Relaxed structures from a DFT study of Hf on Si's site at the Frank partial of interstitial type in Si (Fd-3m)

They can include metastable forms and reference structures, such as a clean host or a free molecule. Learned potentials proposed many of the starting structures, and made any amorphous part.

The defect in the dipole's cell (HfSi623, charge -2), relaxed in r2SCAN:
624
Lattice="20.0514 -20.3168 -0.0005 20.2121 20.3168 -0.0013 0 0 15.3992" pbc="T T T"
Si 25.349 -12.402 0.017
Si 25.366 -10.06 0.05
Si 18.637 -9.753 0.019
Si 14.105 -9.137 0.008
Si 20.889 -9.013 0.035
Si 14.133 -6.748 0.043
Si 25.576 6.775 0.03
Si 18.813 9.019 0.032
Si 25.604 9.168 -0.003
Si 21.064 9.765 0.012
Si 14.345 12.389 0.015
Si 27.653 -9.537 0.09
Si 27.65 -7.159 0.096
Si 20.919 -6.662 0.07
Si 29.913 -6.578 0.099
Si 23.2 -5.982 0.083
Si 16.367 -5.885 0.064
Si 29.969 -4.182 0.112
Si 23.248 -3.607 0.115
Si 16.388 -3.507 0.111
Si 25.542 -2.923 0.124
Si 11.809 -2.798 0.118
Si 18.666 -2.735 0.115
Hf 30.432 -0.18 0.092
Si 21.049 2.745 0.11
Si 27.945 2.856 0.089
Si 23.326 3.52 0.095
Si 16.461 3.605 0.128
Si 23.345 5.9 0.053
Si 16.506 5.979 0.09
Si 9.777 6.557 0.124
Si 18.786 6.667 0.068
Si 12.043 7.139 0.109
Si 12.043 9.519 0.089
Si 14.33 10.047 0.051
Si 25.544 -0.507 0.192
Si 18.72 -0.365 0.177
Si 20.994 0.373 0.168
Si 14.173 2.899 0.159
Si 9.756 4.162 0.172
Si 27.764 0.344 0.269
Si 14.182 0.481 0.274
Si 11.922 -0.288 0.424
Si 8.298 -1.336 1.476
Si 6.01 -1.138 1.604
Si 31.53 1.619 1.58
Si 33.743 -1.122 1.698
Si 5.945 1.124 1.66
Si 33.75 1.15 1.689
Si 3.833 1.951 1.748
Si 37.789 1.984 1.749
Si 22.08 18.347 1.74
Si 19.726 -19.146 1.764
Si 6.405 -4.769 1.843
Si 8.521 -3.631 1.844
Si 35.854 -1.946 1.779
Si 22.141 16.003 1.838
Si 19.93 19.157 1.762
Si 24.109 -16.066 1.874
Si 17.544 -15.989 1.851
Si 19.742 -15.203 1.864
Si 26.437 -13.257 1.941
Si 13.085 -13.132 1.885
Si 19.741 -12.87 1.903
Si 15.265 -12.187 1.9
Si 21.979 -12.147 1.92
Si 15.267 -9.836 1.932
Si 10.803 -9.548 1.898
Si 17.498 -9 1.948
Si 10.871 -7.178 1.891
Si 33.358 -4.785 1.93
Si 35.641 -4.249 1.88
Si 31.213 3.853 1.915
Si 6.355 4.735 1.899
Si 33.341 4.875 1.867
Si 28.833 7.232 1.892
Si 22.215 9.025 1.939
Si 28.899 9.601 1.895
Si 24.446 9.879 1.919
Si 17.717 12.152 1.917
Si 24.455 12.239 1.886
Si 19.953 12.88 1.896
Si 26.639 13.22 1.868
Si 19.945 15.212 1.857
Si 28.74 -10.449 2.02
Si 22.005 -9.81 1.957
Si 24.283 -9.188 1.977
Si 31.005 -7.501 2.018
Si 24.311 -6.823 2.006
Si 17.52 -6.64 1.985
Si 26.595 -6.213 2.024
Si 12.98 -6.005 1.972
Si 19.783 -5.877 1.998
Si 26.643 -3.806 2.046
Si 12.98 -3.577 2.034
Si 19.822 -3.515 2.034
Si 22.111 -2.792 2.043
Si 15.236 -2.722 2.044
Si 24.493 2.735 2.018
Si 19.896 3.527 2.032
Si 26.745 3.603 2.002
Si 19.93 5.891 1.995
Si 26.735 6.038 1.957
Si 13.113 6.206 2.038
Si 22.194 6.661 1.974
Si 15.395 6.823 2.012
Si 8.692 7.49 2.034
Si 15.42 9.185 1.979
Si 17.696 9.816 1.955
Si 10.956 10.437 2.017
Si 13.266 13.219 1.958
Si 28.936 -3.187 2.079
Si 22.157 -0.417 2.086
Si 24.436 0.338 2.116
Si 17.581 0.426 2.11
Si 17.607 2.8 2.055
Si 10.793 3.155 2.132
Si 13.073 3.801 2.075
Si 15.315 -0.331 2.17
Si 28.867 -0.74 2.356
Si 10.876 0.721 2.425
Si 8.822 -0.064 3.339
Si 30.915 0.147 3.308
Si 5.032 -1.93 3.551
Si 32.535 -1.571 3.611
Si 7.141 1.594 3.583
Si 34.699 1.959 3.624
Si 20.742 -18.345 3.696
Si 2.874 -1.163 3.657
Si 36.854 -1.139 3.698
Si 2.83 1.152 3.674
Si 36.839 1.177 3.696
Si 18.935 18.351 3.703
Si 20.819 -16.001 3.786
Si 23.038 -15.267 3.803
Si 16.464 -15.211 3.788
Si 23.07 -12.952 3.843
Si 16.419 -12.888 3.822
Si 18.635 -12.091 3.834
Si 11.948 -10.198 3.829
Si 9.72 -6.529 3.806
Si 5.198 -4.22 3.759
Si 9.745 -4.144 3.792
Si 32.258 -3.868 3.818
Si 7.44 3.878 3.821
Si 29.943 4.247 3.835
Si 34.51 4.252 3.782
Si 29.969 6.616 3.829
Si 32.106 7.762 3.812
Si 25.601 9.168 3.848
Si 27.751 10.252 3.821
Si 21.069 12.108 3.825
Si 27.808 12.613 3.799
Si 23.285 12.914 3.807
Si 16.626 12.953 3.843
Si 23.241 15.237 3.769
Si 16.656 15.268 3.807
Si 18.873 16.007 3.783
Si 25.352 -12.397 3.867
Si 25.371 -10.054 3.9
Si 18.642 -9.749 3.87
Si 27.657 -9.527 3.94
Si 14.105 -9.135 3.86
Si 20.893 -9.008 3.885
Si 14.134 -6.746 3.895
Si 20.924 -6.657 3.919
Si 23.205 -5.974 3.934
Si 16.369 -5.883 3.914
Si 27.916 2.849 3.942
Si 23.331 3.518 3.939
Si 23.345 5.9 3.901
Si 16.506 5.98 3.939
Si 18.786 6.668 3.917
Si 25.574 6.775 3.88
Si 18.813 9.019 3.882
Si 12.043 9.519 3.94
Si 21.064 9.765 3.861
Si 14.332 10.038 3.909
Si 14.351 12.376 3.88
Si 27.659 -7.145 3.95
Si 29.924 -6.566 3.958
Si 29.948 -4.168 4
Si 23.258 -3.598 3.963
Si 16.39 -3.505 3.961
Si 25.55 -2.893 3.982
Si 11.808 -2.798 3.969
Si 18.668 -2.734 3.963
Si 18.729 -0.365 4.02
Si 21.009 0.374 4.006
Si 21.053 2.745 3.956
Si 14.172 2.898 4.008
Si 16.46 3.605 3.977
Si 9.755 4.161 4.022
Si 9.777 6.556 3.974
Si 12.042 7.138 3.959
Si 25.564 -0.472 4.071
Si 14.181 0.481 4.121
Si 27.834 0.326 4.209
Si 11.921 -0.288 4.272
Si 8.296 -1.336 5.326
Si 31.376 1.374 5.352
Si 6.007 -1.137 5.455
Si 33.725 -1.102 5.548
Si 5.937 1.124 5.515
Si 33.666 1.161 5.495
Si 19.75 -19.147 5.633
Si 35.835 -1.941 5.613
Si 3.822 1.951 5.606
Si 37.822 1.988 5.632
Si 22.087 18.345 5.598
Si 19.94 19.157 5.625
Si 24.108 -16.066 5.725
Si 17.553 -15.985 5.709
Si 19.748 -15.2 5.718
Si 13.061 -13.183 5.731
Si 15.247 -12.213 5.749
Si 10.871 -7.178 5.742
Si 6.404 -4.769 5.694
Si 33.335 -4.731 5.749
Si 35.631 -4.244 5.724
Si 8.52 -3.63 5.695
Si 31.18 3.673 5.71
Si 6.355 4.736 5.749
Si 33.296 4.806 5.708
Si 24.455 12.24 5.736
Si 19.955 12.878 5.749
Si 26.639 13.221 5.721
Si 19.948 15.211 5.712
Si 22.144 16.002 5.691
Si 26.437 -13.256 5.791
Si 19.744 -12.868 5.756
Si 21.981 -12.145 5.771
Si 15.258 -9.854 5.782
Si 22.005 -9.809 5.807
Si 10.801 -9.546 5.752
Si 24.283 -9.186 5.827
Si 17.491 -9.009 5.798
Si 17.516 -6.647 5.834
Si 12.979 -6.004 5.824
Si 19.78 -5.881 5.847
Si 19.93 5.891 5.843
Si 26.726 6.036 5.81
Si 22.193 6.661 5.823
Si 28.818 7.244 5.758
Si 22.215 9.025 5.789
Si 15.422 9.18 5.833
Si 28.893 9.608 5.753
Si 17.697 9.814 5.806
Si 24.445 9.879 5.77
Si 17.719 12.151 5.77
Si 13.258 13.257 5.791
Si 28.741 -10.446 5.869
Si 31.006 -7.499 5.872
Si 24.309 -6.823 5.856
Si 26.591 -6.207 5.876
Si 26.632 -3.8 5.904
Si 12.98 -3.575 5.883
Si 19.819 -3.518 5.882
Si 22.109 -2.793 5.891
Si 15.236 -2.722 5.892
Si 22.144 -0.417 5.936
Si 24.478 2.737 5.874
Si 17.608 2.799 5.901
Si 19.895 3.527 5.878
Si 26.728 3.602 5.863
Si 13.074 3.8 5.924
Si 13.114 6.205 5.887
Si 15.397 6.819 5.864
Si 8.692 7.492 5.883
Si 10.958 10.438 5.867
Si 28.909 -3.152 5.951
Si 15.315 -0.331 6.015
Si 24.415 0.341 5.972
Si 17.58 0.425 5.951
Si 10.794 3.155 5.982
Si 28.837 -0.711 6.221
Si 10.88 0.72 6.274
Si 8.826 -0.065 7.186
Si 30.853 0.088 7.211
Si 5.033 -1.929 7.406
Si 7.148 1.595 7.428
Si 32.526 -1.577 7.467
Si 2.877 -1.162 7.514
Si 36.822 -1.14 7.545
Si 2.825 1.152 7.539
Si 36.776 1.176 7.528
Si 34.619 1.949 7.459
Si 20.735 -18.346 7.573
Si 20.82 -16.002 7.64
Si 16.448 -15.22 7.636
Si 5.198 -4.219 7.611
Si 9.748 -4.143 7.642
Si 34.488 4.244 7.628
Si 23.241 15.236 7.622
Si 18.864 16.011 7.631
Si 18.912 18.356 7.55
Si 23.039 -15.267 7.654
Si 23.069 -12.953 7.694
Si 16.41 -12.896 7.671
Si 25.351 -12.398 7.717
Si 18.627 -12.096 7.683
Si 11.946 -10.215 7.675
Si 25.369 -10.055 7.749
Si 18.636 -9.755 7.719
Si 14.1 -9.144 7.709
Si 20.888 -9.013 7.735
Si 7.598 -7.701 7.654
Si 14.132 -6.752 7.744
Si 9.72 -6.527 7.657
Si 32.252 -3.87 7.67
Si 7.441 3.879 7.669
Si 29.948 4.177 7.652
Si 29.976 6.565 7.66
Si 25.569 6.777 7.731
Si 32.1 7.738 7.659
Si 18.814 9.017 7.733
Si 25.602 9.17 7.698
Si 21.065 9.764 7.712
Si 27.749 10.256 7.677
Si 21.07 12.106 7.676
Si 14.342 12.398 7.717
Si 23.285 12.913 7.659
Si 16.623 12.958 7.691
Si 16.647 15.273 7.654
Si 27.656 -9.528 7.789
Si 27.655 -7.146 7.799
Si 20.918 -6.662 7.769
Si 29.92 -6.564 7.807
Si 23.198 -5.978 7.783
Si 16.365 -5.888 7.763
Si 29.938 -4.167 7.844
Si 23.244 -3.603 7.815
Si 16.387 -3.509 7.809
Si 25.529 -2.895 7.835
Si 11.81 -2.796 7.819
Si 18.664 -2.737 7.811
Si 20.982 0.372 7.848
Si 21.043 2.744 7.806
Si 27.892 2.818 7.797
Si 23.318 3.521 7.792
Si 16.463 3.602 7.827
Si 23.339 5.901 7.752
Si 16.508 5.974 7.789
Si 9.778 6.557 7.823
Si 18.787 6.666 7.767
Si 12.044 7.138 7.808
Si 12.044 9.519 7.788
Si 14.329 10.053 7.751
Si 25.521 -0.474 7.933
Si 18.713 -0.367 7.866
Si 14.175 2.898 7.858
Si 9.757 4.162 7.871
Si 14.185 0.481 7.971
Si 11.925 -0.288 8.122
Si 27.778 0.3 8.061
Si 8.302 -1.335 9.176
Si 31.351 1.347 9.228
Si 6.014 -1.137 9.305
Si 33.699 -1.105 9.416
Si 5.952 1.124 9.363
Si 33.638 1.157 9.37
Si 22.072 18.348 9.446
Si 19.686 -19.146 9.488
Si 6.405 -4.767 9.544
Si 8.522 -3.629 9.544
Si 35.814 -1.938 9.471
Si 3.842 1.952 9.453
Si 37.734 1.976 9.493
Si 22.138 16.004 9.54
Si 19.92 19.158 9.474
Si 24.111 -16.065 9.575
Si 17.536 -15.995 9.557
Si 19.736 -15.208 9.567
Si 26.438 -13.256 9.64
Si 13.055 -13.196 9.582
Si 19.735 -12.875 9.605
Si 15.239 -12.22 9.598
Si 21.973 -12.151 9.621
Si 15.254 -9.86 9.631
Si 10.801 -9.554 9.597
Si 17.485 -9.014 9.647
Si 10.872 -7.183 9.589
Si 33.329 -4.731 9.602
Si 35.624 -4.243 9.575
Si 31.168 3.652 9.555
Si 6.357 4.736 9.598
Si 33.283 4.792 9.561
Si 28.832 7.211 9.597
Si 22.215 9.024 9.64
Si 28.901 9.585 9.595
Si 24.445 9.878 9.621
Si 17.716 12.153 9.618
Si 24.456 12.239 9.587
Si 19.953 12.88 9.597
Si 26.637 13.224 9.57
Si 13.255 13.257 9.641
Si 19.943 15.213 9.559
Si 28.741 -10.449 9.717
Si 21.999 -9.816 9.657
Si 24.277 -9.192 9.676
Si 31.003 -7.504 9.717
Si 24.302 -6.83 9.705
Si 17.511 -6.652 9.684
Si 26.584 -6.215 9.725
Si 12.979 -6.007 9.672
Si 19.773 -5.886 9.697
Si 26.621 -3.809 9.748
Si 12.981 -3.578 9.733
Si 19.81 -3.523 9.733
Si 22.095 -2.799 9.742
Si 15.236 -2.723 9.742
Si 24.464 2.735 9.723
Si 19.895 3.526 9.732
Si 26.714 3.606 9.706
Si 19.93 5.89 9.695
Si 26.722 6.033 9.657
Si 13.114 6.205 9.736
Si 22.192 6.66 9.676
Si 15.397 6.82 9.709
Si 8.693 7.49 9.732
Si 15.421 9.181 9.673
Si 17.697 9.816 9.654
Si 10.958 10.435 9.715
Si 28.897 -3.158 9.793
Si 22.099 -0.422 9.78
Si 24.345 0.339 9.806
Si 17.581 0.424 9.806
Si 17.608 2.798 9.755
Si 10.795 3.155 9.831
Si 13.075 3.8 9.774
Si 15.316 -0.331 9.868
Si 28.817 -0.716 10.052
Si 10.883 0.72 10.124
Si 8.83 -0.066 11.038
Si 30.798 0.107 11.123
Si 5.034 -1.929 11.251
Si 32.48 -1.568 11.331
Si 7.153 1.595 11.281
Si 20.741 -18.346 11.396
Si 2.877 -1.163 11.357
Si 36.805 -1.141 11.402
Si 2.83 1.151 11.372
Si 36.691 1.173 11.412
Si 34.499 1.913 11.391
Si 18.899 18.358 11.403
Si 20.816 -16.003 11.486
Si 23.036 -15.268 11.502
Si 16.435 -15.233 11.485
Si 23.067 -12.955 11.542
Si 16.4 -12.906 11.52
Si 18.618 -12.104 11.533
Si 11.948 -10.214 11.522
Si 9.72 -6.53 11.503
Si 5.197 -4.218 11.459
Si 9.748 -4.145 11.491
Si 32.243 -3.869 11.523
Si 7.443 3.879 11.52
Si 29.96 4.163 11.51
Si 34.475 4.221 11.482
Si 29.985 6.552 11.512
Si 32.099 7.741 11.508
Si 25.601 9.166 11.549
Si 27.752 10.248 11.516
Si 21.068 12.108 11.525
Si 27.81 12.61 11.496
Si 23.284 12.914 11.507
Si 16.622 12.958 11.54
Si 23.24 15.237 11.468
Si 16.646 15.274 11.503
Si 18.862 16.012 11.48
Si 25.349 -12.401 11.566
Si 25.366 -10.06 11.598
Si 18.631 -9.761 11.568
Si 27.653 -9.535 11.637
Si 14.101 -9.143 11.558
Si 20.882 -9.02 11.584
Si 27.651 -7.157 11.645
Si 14.133 -6.752 11.593
Si 20.911 -6.669 11.618
Si 23.189 -5.989 11.632
Si 16.366 -5.887 11.613
Si 27.885 2.823 11.632
Si 23.324 3.52 11.648
Si 23.342 5.901 11.605
Si 16.506 5.979 11.639
Si 18.786 6.667 11.617
Si 25.572 6.775 11.581
Si 18.813 9.018 11.582
Si 12.043 9.516 11.637
Si 21.064 9.765 11.562
Si 14.331 10.04 11.595
Si 14.347 12.379 11.556
Si 29.916 -6.577 11.652
Si 29.932 -4.185 11.678
Si 23.235 -3.616 11.664
Si 16.387 -3.509 11.661
Si 25.518 -2.916 11.681
Si 11.81 -2.797 11.667
Si 18.663 -2.737 11.664
Si 25.436 -0.499 11.741
Si 18.716 -0.366 11.726
Si 20.987 0.373 11.714
Si 21.047 2.744 11.661
Si 14.174 2.898 11.708
Si 16.461 3.604 11.677
Si 9.757 4.162 11.721
Si 9.778 6.556 11.673
Si 12.044 7.137 11.657
Si 27.641 0.306 11.803
Si 14.185 0.481 11.822
Si 11.925 -0.288 11.973
Si 8.3 -1.338 13.025
Si 6.012 -1.137 13.153
Si 5.947 1.124 13.209
Si 19.723 -19.149 13.313
Si 35.776 -1.928 13.319
Si 33.648 -1.105 13.288
Si 31.052 1.244 13.3
Si 33.412 1.155 13.306
Si 3.834 1.951 13.296
Si 37.784 1.978 13.303
Si 22.08 18.345 13.291
Si 19.931 19.156 13.314
Si 24.109 -16.066 13.423
Si 17.539 -15.994 13.403
Si 19.736 -15.207 13.415
Si 13.053 -13.191 13.431
Si 15.238 -12.218 13.448
Si 10.802 -9.549 13.444
Si 10.872 -7.18 13.438
Si 6.405 -4.77 13.392
Si 33.345 -4.777 13.426
Si 35.624 -4.24 13.422
Si 8.521 -3.632 13.393
Si 31.183 3.603 13.407
Si 6.355 4.734 13.448
Si 33.274 4.797 13.405
Si 28.835 7.225 13.437
Si 28.901 9.595 13.439
Si 24.455 12.239 13.435
Si 19.952 12.88 13.446
Si 26.639 13.219 13.417
Si 19.943 15.213 13.407
Si 22.14 16.002 13.388
Si 26.436 -13.258 13.49
Si 19.736 -12.875 13.452
Si 21.973 -12.153 13.469
Si 15.256 -9.858 13.479
Si 21.997 -9.819 13.506
Si 24.273 -9.2 13.525
Si 17.487 -9.012 13.497
Si 17.513 -6.65 13.534
Si 12.979 -6.005 13.521
Si 19.776 -5.885 13.548
Si 19.93 5.891 13.545
Si 26.735 6.036 13.508
Si 22.193 6.661 13.526
Si 22.215 9.025 13.49
Si 15.42 9.184 13.526
Si 17.696 9.815 13.504
Si 24.445 9.879 13.47
Si 17.716 12.152 13.466
Si 13.26 13.225 13.476
Si 28.739 -10.452 13.567
Si 31.003 -7.51 13.564
Si 24.295 -6.84 13.553
Si 26.575 -6.235 13.571
Si 26.622 -3.837 13.594
Si 12.98 -3.576 13.582
Si 19.814 -3.521 13.585
Si 28.889 -3.176 13.616
Si 22.101 -2.798 13.594
Si 15.236 -2.722 13.593
Si 28.748 -0.713 13.633
Si 22.123 -0.422 13.647
Si 24.483 2.734 13.579
Si 17.607 2.8 13.605
Si 19.894 3.527 13.583
Si 26.739 3.602 13.56
Si 13.074 3.801 13.624
Si 13.113 6.206 13.587
Si 15.396 6.822 13.561
Si 8.691 7.488 13.582
Si 10.956 10.431 13.564
Si 15.315 -0.331 13.72
Si 24.384 0.339 13.669
Si 17.58 0.426 13.66
Si 10.794 3.156 13.681
Si 10.88 0.72 13.974
Si 8.826 -0.066 14.886
Si 5.034 -1.931 15.1
Si 7.148 1.594 15.129
Si 34.608 1.948 15.138
Si 20.743 -18.347 15.242
Si 32.539 -1.74 15.221
Si 2.877 -1.163 15.205
Si 36.819 -1.143 15.232
Si 2.831 1.151 15.221
Si 36.769 1.174 15.211
Si 18.91 18.357 15.241
Si 20.818 -16.003 15.334
Si 16.444 -15.22 15.332
Si 5.198 -4.22 15.308
Si 9.747 -4.145 15.341
Si 34.484 4.245 15.319
Si 27.81 12.611 15.346
Si 23.24 15.237 15.318
Si 16.648 15.272 15.348
Si 18.864 16.011 15.328
Si 23.036 -15.269 15.351
Si 23.067 -12.955 15.391
Si 16.41 -12.894 15.367
Si 18.627 -12.096 15.381
Si 11.949 -10.202 15.372
Si 9.721 -6.529 15.353
Si 32.303 -4.006 15.386
Si 7.441 3.879 15.369
Si 30.005 4.215 15.351
Si 29.988 6.592 15.358
Si 32.109 7.757 15.358
Si 27.754 10.249 15.366
Si 21.068 12.108 15.374
Si 23.284 12.913 15.357
Si 16.623 12.957 15.388
